bare W(110), reaction MoO2Cl2 → MoO2Cl* + Cl*, 1.13 nm² cell, gas at 10 Pa; transition-state theory on rev-vdW-DF2//r2SCAN+rVV10 (remark: this method missed its lab check on sticking probabilities; an upper limit; no saddle was found; the adsorbed molecule has a nearly broken bond); log10 of the net rate per site in s⁻¹ at 150 °C, ignoring competing reactions 4.3; log10 of the net rate per site in s⁻¹ at 250 °C, ignoring competing reactions 4.2; log10 of the net rate per site in s⁻¹ at 350 °C, ignoring competing reactions 4.2; log10 of the net rate per site in s⁻¹ at 450 °C, ignoring competing reactions 4.1
amorphous SiO2 with 4.1 OH per nm², reaction O-H* + Ru(cymene)(chd) → O-Ru(cymene)(chd·H)* (Ru(cymene)(chd) = (1,3-cyclohexadiene)(p-cymene)ruthenium) at a full inhibitor layer of (dimethylamino)trimethylsilane (bound by SiMe3(NMe2) + H* → SiC3H9* + C2H7N; 2.8 per nm²), less one molecule per cell,, 1.45 nm² cell, gas at 10 Pa; transition-state theory on r2SCAN+rVV10 (remark: not checked against measurements; an unconfirmed saddle; one patch of a glass that a learned potential made; the product can fall back, so it assumes a further step that takes 1 s; the slab has a lower form; with estimated vibrations); log10 of the net rate per site in s⁻¹ at 150 °C, ignoring competing reactions -16.1; log10 of the net rate per site in s⁻¹ at 250 °C, ignoring competing reactions -16.1; log10 of the net rate per site in s⁻¹ at 350 °C, ignoring competing reactions -16.2
bare Cu(111) surface, reaction Hf(NEtMe)4 → C12H31HfN4* + H* (by C-H scission; Hf(NEtMe)4 = tetrakis(ethylmethylamido)hafnium) at a full inhibitor layer of pyridine (bound by pyridine → C5H4N* + ½ H2; 4.7 per nm²), less one molecule per cell,, lateral cell area 1.48 nm², under 10 Pa of gas; transition-state theory on rev-vdW-DF2//r2SCAN+rVV10 (remark: not checked against measurements; assumes that the H is carried off; with estimated vibrations); log10 of the net rate per site in s⁻¹ at 150 °C, ignoring competing reactions -15.8; log10 of the net rate per site in s⁻¹ at 250 °C, ignoring competing reactions -13.6; log10 of the net rate per site in s⁻¹ at 350 °C, ignoring competing reactions -12.1
bare Ru(0001) surface, reaction MoCp2H2 → C10H11Mo* + H* (by C-H scission; MoCp2H2 = bis(cyclopentadienyl)dihydridomolybdenum), lateral cell area 1.01 nm², under 10 Pa of gas; transition-state theory on rev-vdW-DF2//r2SCAN+rVV10 (remark: this method missed its lab check on sticking probabilities; assumes that the H is carried off; crowded by its periodic images; the adsorbed molecule has a nearly broken bond); log10 of the net rate per site in s⁻¹ at 150 °C, ignoring competing reactions 4.0; log10 of the net rate per site in s⁻¹ at 250 °C, ignoring competing reactions 4.2; log10 of the net rate per site in s⁻¹ at 350 °C, ignoring competing reactions 4.1; log10 of the net rate per site in s⁻¹ at 450 °C, ignoring competing reactions 4.1
non-crystalline Si3N4 with 4.3 surface NH2 and 4.3 surface NH per square nanometer, reaction N-H* + MoO2Br2 → N-MoO2Br* + HBr at a full inhibitor layer of acetylacetone (enol) (bound by Hacac + NH2* → C5H7O2* + NH3; 3.4 per nm²), less one molecule per cell,, lateral cell area 1.16 nm², under 10 Pa of gas; transition-state theory on optB88-vdW//r2SCAN+rVV10 (remark: not checked against measurements; from a constrained structure, not a true saddle; its edge-sharing tetrahedra may be unusually reactive; one patch of a glass that a learned potential made; the products lie above the transition state; the slab has a lower form; with estimated vibrations); log10 of the net rate per site in s⁻¹ at 250 °C, ignoring competing reactions -2.2; log10 of the net rate per site in s⁻¹ at 400 °C, ignoring competing reactions -1.5; log10 of the net rate per site in s⁻¹ at 550 °C, ignoring competing reactions -1.2
amorphous Al2O3 with 7.2 OH per nm², reaction [C4H11O3Si]* + Mo(CO)6 → [C4H11O3Si]Mo(CO)5* + CO at a full inhibitor layer of butyltrihydroxysilane (bound by Si(nBu)(OH)3 + OH* → SiC4H11O3* + H2O; 3.6 per nm²), less one molecule per cell,, 1.11 nm² cell, gas at 10 Pa; transition-state theory on ωB97M-V//r2SCAN+rVV10 (remark: not checked against measurements; one patch of a glass that a learned potential made; the reference layer relaxed to a lower form; the slab has a lower form; with estimated vibrations); log10 of the net rate per site in s⁻¹ at 150 °C, ignoring competing reactions -6.7; log10 of the net rate per site in s⁻¹ at 250 °C, ignoring competing reactions -5.4; log10 of the net rate per site in s⁻¹ at 350 °C, ignoring competing reactions -4.5
amorphous HfO2 with 6.7 OH/nm², reaction O-H* + RuCp2 → O-Ru(C5H5)* + CpH (RuCp2 = bis(cyclopentadienyl)ruthenium), lateral cell area 1.19 nm², under 10 Pa of gas; transition-state theory on HSE06-D3(BJ)//r2SCAN+rVV10 (remark: r2SCAN+rVV10 missed its lab check on sticking probabilities; one patch of a glass that a learned potential made); log10 of the net rate per site in s⁻¹ at 150 °C, ignoring competing reactions -16.6; log10 of the net rate per site in s⁻¹ at 250 °C, ignoring competing reactions -12.3; log10 of the net rate per site in s⁻¹ at 350 °C, ignoring competing reactions -10.4; log10 of the net rate per site in s⁻¹ at 450 °C, ignoring competing reactions -9.0
bare Mo(110) surface, reaction MoO2Cl2 → MoO2Cl* + Cl* at a full inhibitor layer of butyl(dimethylamino)dimethylsilane (bound by SiMe2(nBu)(NMe2) → SiC8H20N* + ½ H2; 2.0 per nm²), lateral cell area 1.54 nm², under 10 Pa of gas; transition-state theory on rev-vdW-DF2//r2SCAN+rVV10 (remark: not checked against measurements; an upper limit; the adsorbed precursor is ionized, so this holds only at about one per cell; the inhibitors move aside, over an unknown barrier; with estimated vibrations); log10 of the net rate per site in s⁻¹ at 250 °C, ignoring competing reactions 4.2; log10 of the net rate per site in s⁻¹ at 400 °C, ignoring competing reactions 4.2; log10 of the net rate per site in s⁻¹ at 550 °C, ignoring competing reactions 4.1